DFT results

Within r2SCAN with half a core hole, an O atom (neighbours In at 2.12 Å (which has 4 O), Ga at 2.12 Å (6 O), In at 2.13 Å (6 O), In at 2.42 Å (6 O); 2.21 Å from the defect) at an O vacancy (charge +2; the missing O was bonded to 3 In and 1 Ga; nearest metals In at 2.1 Å, Ga at 2.3 Å, In at 2.5 Å, In at 3.0 Å and Ga at 3.3 Å) in InGaZnO₄ with an amorphous structure (broadening width 1 eV, energies corrected to reproduce the experimental peak in ZnO) (remark: not checked against measurements; a learned potential made the glass; includes a lasting rearrangement of the glass) is found to have an oxygen K-edge photoabsorption cross section at peak 1 of 3 of 1.11 Mb, an O K-edge XAS peak cross-section (peak 2 of 3) of 0.75 Mb and a photoabsorption cross-section σ at the 3rd of 3 O K-edge peaks of 0.50 Mb.